PBEsol predicts that the band of the Si-O stretch of OH bonded to Si (mixed with the bend of OH bonded to Si; motion of the slab's own bonds; the higher in wavenumber of 2 such; 4 modes per cell) on low-cristobalite SiO2(101) (single-silanol coverage: 4.9 nm⁻²) (cell covering 1.6 square nanometres) (remark: not checked against measurements; rough, from few k-points) has an absolute IR intensity A per cell (E ∥ surface, both directions summed) of 190 km/mol.